r²SCAN predicts that Al5W [P6322] (remark: not checked against measurements) has a ballistic conductance per unit area across the (0001) plane of 0.281 ×10¹⁵ S/m², a ballistic conductance per unit area across the (10-10) plane of 0.319 ×10¹⁵ S/m², a ballistic conductance per unit area across the (11-20) plane of 0.325 ×10¹⁵ S/m², a ballistic conductance per unit area across the (10-11) plane of 0.306 ×10¹⁵ S/m² and an orientation-averaged ballistic conductance per unit area of 0.305 ×10¹⁵ S/m².
r²SCAN+rVV10//rev-vdW-DF2 gives the reaction ZnCl* → Zn* + Cl* on W(110) (remark: the same calculation in rev-vdW-DF2 missed its lab check; the saddle is mainly another motion than the bond's breaking) an activation energy (E_a) relative to the adsorbed reactant state of 0.02 eV.
r²SCAN+rVV10 predicts that wurtzite AlN with Sc on 41.7% of the cation sites, with the dopants confined to every second basal plane (stress-free, Al28Sc20N48 cell) has a mean net Bader charge of Sc of 1.87 e, a mean net Bader charge of Al of 2.48 e and a mean net Bader charge of N of -2.23 e.
r²SCAN+rVV10//rev-vdW-DF2 gives the reaction Si(CH3)2(N(C(CH3)(NCH3))(CH3))* → Me-amd* + Si(CH3)2* on Cu(111) (Me-amd: N,N'-dimethylacetamidinate) (remark: the same calculation in rev-vdW-DF2 missed its lab check) an activation energy (E_a) relative to the adsorbed reactant state of 0.66 eV.
PBE0-D3(BJ)/SMD//B3LYP-D4 predicts that Ge-Cl bond breaking in Ge(OH)3-Cl (etchant: HF, solvent: water) (3 further explicit waters, etchant at 1 mol/L, associative path) (remark: this method missed its lab check) has a ΔG‡ at 25 °C (maximum rise in G from the reactants or any prior minimum) of 34.4 kJ/mol and a log10 of the reaction rate per bond in 1/s from the Eyring equation at 25 °C with 1 M etchant of 6.8.
ωB97M-V/SMD//B3LYP-D4 gives Si–O bond cleavage by HCl in the low-k organosilicate cluster model Si(OSiH3)2(CH3)-OSiH3 in aqueous solution (3 further explicit waters, etchant at 1 mol/L, its parts already together, direct path with no adduct) (remark: this method missed its lab check) a reactant complex (RC) electronic energy relative to infinitely separated reactants of -25.6 kJ/mol, an electronic energy of the transition state relative to the separated reactants (Si-Cl forms, Si-O breaks and 2 H transfers) of 31.4 kJ/mol and a product complex (PC) electronic energy relative to infinitely separated reactants of 16.8 kJ/mol.
ωB97M(2) with measured sublimation enthalpies and rev-vdW-DF2's formation energy of the solid predicts that the reaction 4 Al(CH3CH(CH2)CH3)3(g) + 1/2 [RhCl3]2(g) → RhAl(s) + 3 Al(CH3CH(CH2)CH3)2Cl(g) + 6 CH3C(CH2)CH3(g) + 3 H2(g) (remark: the same calculation in ωB97M-V missed its lab check) has a ΔH_298K for the reaction of -3.98 eV.
r²SCAN predicts that an O atom (bonded to 3 Ga; 2.72 Å from the defect) at an O vacancy holding two H (charge 0; as two H on metals; the missing O was bonded to 1 In and 2 Ga; nearest metals Ga at 1.9 Å, Ga at 2.0 Å, In at 2.2 Å, In at 3.2 Å and Ga at 3.2 Å) in non-crystalline In-Ga oxide of metal composition In:Ga = 1:1 (remark: such values missed their lab check; a learned potential made the glass) has a ¹⁷O quadrupolar coupling constant C_Q of 4.25 MHz and a η_Q of 0.50.
rev-vdW-DF2 predicts that Sn substituting for one Si atom 2.1 Å beneath the Ru/Si-terminated (110) surface of CsCl-type RuSi has a z(Sn) − z(top atoms of clean surface) of -2.08 Å, a Sn displacement from the ideal lattice site of 0.03 Å, a Sn–Ru nearest-neighbour distance of 2.56 Å, a Sn–Si nearest-neighbour distance of 2.96 Å, an AIM atomic charge q_Sn of 0.78 e and a largest host-lattice atomic displacement u_max of 0.16 Å.
rev-vdW-DF2 gives Rh(acac)(CO)2 adsorbed on Rh(111) precovered with 7.6 O per nm² (1.57 nm² cell, acac: acetylacetonate) (remark: the layer rearranges into a higher form than its reference, and a lower one may exist; the search may have missed a lower arrangement of the layer) a net charge of the adsorbed species by Bader analysis of 0.05 e, a change in work function due to adsorption of -0.84 eV and a highest harmonic wavenumber of the adsorbate of 3070 cm-1.
r²SCAN on HSE06 geometries predicts that a missing O atom (v(O)) in ferroelectric orthorhombic hafnia (charge -1, spin 1/2, on the O site with 4 Hf at a mean 2.18 Å, about C1 symmetry, nucleus: Hf with 6 O at 2.05 to 2.23 Å, 3.22 Å from the atom with the most spin) (remark: the electron may be partly the host's own) has a Voronoi spin population of the atom of 0.118 electrons.
r²SCAN gives Ca-doped polar orthorhombic HfO2 (Pca2₁) with Ca on 3.12% of cation sites and charge-compensating vacancies on 1.56% of O sites ((111) film at +2% biaxial strain, one quasi-random Hf31CaO63 cell, uniform polarization reversal through the tetragonal structure) (remark: the same calculation in r2SCAN+rVV10 missed its lab check; the tetragonal structure is no minimum here, so the path may pass by others; real films switch at far lower fields) an intrinsic coercive field for forward switching, from the steepest slope of the energy path of 12.1 MV/cm and a backward intrinsic coercive field (maximum-slope estimate from the switching path) of 7.8 MV/cm.
PBE0-D3(BJ)//ωB97X-D3(BJ) gives the gas-phase dissociative ionization e⁻ + SeEtCl → SeEt + Cl⁺ + 2 e⁻ (remark: not checked against measurements) a thermodynamic threshold energy at 0 K of 15.69 eV.
r²SCAN+rVV10 gives a free-standing Hf0.5Zr0.5O2 slab (parent phase: polar orthorhombic Pca21, orientation: (111), cation layers: 5) (polar axis c, Hf and Zr in alternate planes, with 1 × (NH2⁻ added on the positive face and H⁺ added on the negative face) per 45 Å² cell) (remark: not checked against measurements) a bond length averaged over cation layer 1 counting inward from the face toward which the polarization points of 2.146 Å, a bond length averaged over cation layer 2 counting inward from the face toward which the polarization points of 2.139 Å, a bond length averaged over cation layer 3 counting inward from the face toward which the polarization points of 2.140 Å, a bond length averaged over cation layer 4 counting inward from the face toward which the polarization points of 2.139 Å and a bond length averaged over cation layer 5 counting inward from the face toward which the polarization points of 2.119 Å.
DD-PBE0 gives a peroxide defect formed by hole self-trapping (charge state +2) in amorphous In-Ga-Zn-O (In:Ga:Zn = 1:4:1) (mean over sites at the top of the valence band, Fermi level at the conduction band minimum, against the perfect film) (remark: a learned potential made the glass; not checked against measurements, and a related check on crystals missed) an E_form, charge state +2 of 5.09 eV.
rev-vdW-DF2//r²SCAN+rVV10 gives the reaction MoO2Cl2 → MoO2Cl* + Cl* at a full inhibitor layer of C6H6 (bound by C6H6 → C6H5* + ½ H2; 2.6 per nm²) on clean Mo(110) (1.54 nm² cell) (remark: not checked against measurements; the inhibitors move aside, over an unknown barrier) a ΔE_rxn (separated reactants → adsorbed products) of -2.61 eV.
RPBE + harmonic transition-state theory on rescaled rev-vdW-DF2 geometries and vibrations predicts that outward diffusion of H at the Al-terminated γ-TiAl(110) surface (indices of the four-atom cell, 1.5 H atoms/nm², from its most stable site up to 2.15 Å deep to that on the surface, no tunneling) (remark: not checked against measurements) has a common logarithm of the first-order rate constant (s⁻¹) at 200 °C of 7.7, a common logarithm of the first-order rate constant (s⁻¹) at 300 °C of 8.6 and a common logarithm of the first-order rate constant (s⁻¹) at 400 °C of 9.2.
r²SCAN predicts that Cu in place of Ru at the RuAl(110) / TiN(111) (N-terminated) coincidence interface (one solute atom per 1.64 nm², matched at 13:21 surface cells, rotated by 11.3°, TiN strained by 1.7% and -1.2%) (remark: not checked against measurements; an idealized interface, with no sites tried inside the TiN; the host has moments that may be an artifact) has a fracture-surface segregation energy of a substitutional solute relative to bulk RuAl, solute on the RuAl side (negative if bound) of -0.49 eV.
r²SCAN-D4//PBE0-D3(BJ) predicts that the gas-phase reaction CH3CH(CH3)NHCCH → CH3CHNHCCH + CH3 (remark: not checked against measurements) has a heat of reaction, ΔH, at 298 K of 311.5 kJ/mol.
optB88-vdW//rev-vdW-DF2 predicts that the reaction CoH(PF3)4* + H* → Co(PF3)4* + H2* on Al/Co-terminated CoAl(110) (remark: this method puts whole depositions too far uphill) has a ΔE of reaction with adsorbates at infinite separation of -0.28 eV.
r²SCAN gives diffusion of the pair of substitutional Al and a vacancy on Ti sites in bulk rock-salt TiN (remark: not checked against measurements) a barrier to migration of 3.81 eV.
scalar-relativistic ωB97M-V gives the carbon–gold neutral-atom pair in isolation (lowest electronic state found, head-on collision, by centre-of-mass energy) (remark: not checked against measurements) a minimum internuclear distance at a collision energy of 1 eV of 1.450 Å, a minimum internuclear distance at a collision energy of 3 eV of 1.385 Å, a minimum internuclear distance at a collision energy of 10 eV of 1.251 Å, a minimum internuclear distance at a collision energy of 30 eV of 1.075 Å, a minimum internuclear distance at a collision energy of 100 eV of 0.856 Å and a minimum internuclear distance at a collision energy of 300 eV of 0.659 Å.
B2GP-PLYP-D3(BJ)//ωB97X-D3(BJ) predicts that the gas-phase dissociative ionization e⁻ + tBuCOOH → (CH3)2CC(O)OH⁺ (rearranged) + CH3 + 2 e⁻ (parent molecule: pivalic acid) (remark: this method's mean absolute error is over its lab check's limit) has a thermodynamic threshold energy at 0 K of 10.33 eV.
r²SCAN+rVV10 predicts that the reaction Zr(TMEDA)* + 4 F* → Zr vacancy + ZrF4(TMEDA)(g) (TMEDA = tetramethylethylenediamine) at a top Zr atom (originally bonded to 6 F) on β-ZrF4(100) (1.54 nm² cell) (remark: not checked against measurements) has an energy required for desorption of the etch product of 3.56 eV.